First-principles data

According to r2SCAN+rVV10, orthorhombic Zr₃Pd₄Bi₄ in Amm2, orthorhombic has an average volume per atom of 24 Å³/atom. At the PBE, from the Fermi surface level, orthorhombic ScReB₂ in Pnma, orthorhombic shows a mean plasma frequency of 1.33 eV. According to r2SCAN, hexagonal CaNiN in P6̄m2, hexagonal has a D_calc of 3.52 g/cm^3 and a cohesive energy per atom of 4.44 eV per atom. According to r2SCAN, from the Fermi surface, hexagonal CsNb₃Sn₅ in P6/mmm, hexagonal has a mean plasma frequency of 3.72 eV. At the r2SCAN, from the optical spectrum level, tetragonal W₄CrSiB₂ in I4/mcm, tetragonal shows a free-carrier plasma energy of 4.16 eV. At the r2SCAN+rVV10 level, monoclinic KH₄ClF₄ in C2, monoclinic shows a total magnetic moment per atom of 0.0 μB/atom. According to phonons alone in r2SCAN, at 300 K, trigonal NaZr₂CO₂ in P3̄m1, trigonal has a r2SCAN electron mean free path at room temperature of 6.7 nm. In experiments on LaH2 (Fm-3m), the formation enthalpy is -49.6 kcal/mol (from dissociation pressures). At the r2SCAN level, hexagonal LaH₂ in P6̄2m, hexagonal shows a ΔHf of -0.6 eV per atom. As measured, LaOCl (P4/nmm) has a formation enthalpy of -1011 kJ/mol, or -3.493 eV/atom. According to r2SCAN, rhombohedral LaOCl in R3̄m, rhombohedral has a ΔHf of -3.4 eV per atom. According to r2SCAN+rVV10, tetragonal EuAgCl₄ in I4₁/a, tetragonal has an average volume per atom of 25 Å³/atom. At the HSE06 level, monoclinic RbHS in P2₁/m, monoclinic shows a computed band-gap energy of 4.2 eV. According to r2SCAN, tetragonal LaScSi in I4/mmm, tetragonal has an average volume per atom of 26 Å³/atom.